## O vacancy decorated with 2 H atoms near the amorphous HfO2/amorphous InGa3Zn2O8 interface, 0.7 Å from interface 1 on the amorphous InGa3Zn2O8 side
HSE06 results
remark: one site in one model; a metastable level; the passivant doesn't stay bonded at the defect; this method missed its lab check
transition level above valence band of amorphous InGa3Zn2O8 (+3/+2): 1.44 eV

## Cu_Ga near the a-Al2O3/a-InGa3Zn2O8 interface, at a depth of 0.4 Å in amorphous InGa3Zn2O8 from interface 1, 4-fold coordinated by O
HISS results
remark: one site in one model; includes a wider rearrangement of the stack; involves a charge at which the stack's own anions bond to each other; not converged with the cell's size; an unsure charge correction; a broken-symmetry spin state; its depth differs with its charge
transition level above valence band of amorphous InGa3Zn2O8 (+4/-1): 1.91 eV